{"compound": "Na3HfNbSi3O12", "space_group": "Cc", "system": "wavelength: 1064", "method": "at 1064 nm, r2SCAN carried to HSE06's gap by Miller's rule", "max. d_eff (phase-matched, λ = 1064 nm) [pm/V]": 0.00, "phase-matched figure of merit d_eff²/n³ at 1064 nm [pm²/V²]": 0.00, "powder SHG coefficient at 1064 nm [pm/V]": 0.59, "max. d_SHG (all polarizations parallel, λ = 1064 nm) [pm/V]": 1.05}
{"compound": "Lu2(CN2)3", "space_group": "R32", "system": "wavelength: 1064", "method": "at 1064 nm, r2SCAN carried to HSE06's gap by Miller's rule", "max. d_eff (phase-matched, λ = 1064 nm) [pm/V]": 2.92, "phase-matched figure of merit d_eff²/n³ at 1064 nm [pm²/V²]": 1.80, "powder SHG coefficient at 1064 nm [pm/V]": 2.06, "max. d_SHG (all polarizations parallel, λ = 1064 nm) [pm/V]": 2.99}